First-principles data

| formula | symmetry | system | functional | result |
|---|---|---|---|---|
| Mn$_{8}$SeTe$_{7}$ | P3m1 | constrained to the Zn$_{8}$SeTe$_{7}$ lattice | GGA-PBEsol | density of states within about 0.4 eV of the Fermi level 0.884 states/eV per atom; spin polarisation near the Fermi level -61.15 %; largest spin moment on one atom 4.268 μB |
| MoSi2-type Ti$_{2}$Zn | - | - | vdW-DF-cx | density of states within about 0.4 eV of the Fermi level 0.921 states/eV per atom |
| SrCuAl$_{2}$Si | C2 | - | r²SCAN | density of states within about 0.4 eV of the Fermi level 0.220 states/eV per atom; highest zone-centre vibration of the computed cell 377.9 cm⁻¹ |
| titanium disilicide | P2$_{1}$/m | - | WC | density of states within about 0.4 eV of the Fermi level 0.290 states/eV per atom |
| V$_{2}$Co | I4/mcm | - | r²SCAN | density of states within about 0.4 eV of the Fermi level 1.094 states/eV per atom |
| MnRu$_{2}$Al | R$\bar{3}$m | - | GGA-PBEsol | density of states within about 0.4 eV of the Fermi level 0.446 states/eV per atom; highest zone-centre vibration of the computed cell 355.7 cm⁻¹; largest spin moment on one atom 2.460 μB |
| FeTl$_{3}$ | P4$_{2}$/mnm | - | optB88-vdW | density of states within about 0.4 eV of the Fermi level 0.616 states/eV per atom; spin polarisation near the Fermi level -6.96 %; largest spin moment on one atom 2.412 μB |
| Al$_{4}$N$_{2}$PAs | Pmm2 | - | LDA | density of states within about 0.4 eV of the Fermi level 0.133 states/eV per atom |
| V$_{3}$AlC$_{2}$ | P6$_{3}$/mmc | - | GGA-PBEsol | density of states within about 0.4 eV of the Fermi level 0.497 states/eV per atom; shear modulus (Hill average) 163.5 GPa; Young's modulus (Hill average) 390.2 GPa; elastic constant C11 430.7 GPa; elastic constant C12 90.10 GPa; elastic constant C13 119.8 GPa |
| TaPt$_{2}$S$_{3}$Te$_{2}$Se | Cm | - | mBEEF | density of states within about 0.4 eV of the Fermi level 0.381 states/eV per atom |
| Hf$_{2}$SnSTe$_{5}$ | Cm | - | r²SCAN+D3(BJ) | density of states within about 0.4 eV of the Fermi level 0.349 states/eV per atom; shear modulus (Hill average) 12.63 GPa; Young's modulus (Hill average) 31.80 GPa; highest zone-centre vibration of the computed cell 310.3 cm⁻¹; Poisson's ratio (Hill average) 0.259 |
| Hf$_{4}$Ta$_{4}$SiGe$_{3}$ | Amm2 | - | GGA-PBEsol | density of states within about 0.4 eV of the Fermi level 0.468 states/eV per atom |
| Y6Sb3TeSe2 | C2/m | - | GGA-PBEsol | density of states within about 0.4 eV of the Fermi level 0.383 states/eV per atom; shear modulus (Hill average) 40.61 GPa; Young's modulus (Hill average) 102.5 GPa; highest zone-centre vibration of the computed cell 200.6 cm⁻¹; energy of mixing from Y2SbTe and Y2SbSe in the P4/mmm structure -1.743 meV/atom; Poisson's ratio (Hill average) 0.263 |
| Zr$_{2}$Ge | P4/nmm | - | optPBE-vdW | density of states within about 0.4 eV of the Fermi level 0.744 states/eV per atom |
| Cd$_{3}$Al$_{3}$Sb$_{3}$SO$_{2}$ | Cm | - | r²SCAN | density of states within about 0.4 eV of the Fermi level 0.113 states/eV per atom; highest zone-centre vibration of the computed cell 680.0 cm⁻¹; energy of mixing from CdAlSbS and CdAlSbO in the R3m structure 4.278 meV/atom |
| FeIr$_{3}$ | P4/mmm | +1.5% isotropic strain within the (001) plane | vdW-DF-C09 | density of states within about 0.4 eV of the Fermi level 1.089 states/eV per atom; largest spin moment on one atom 2.351 μB |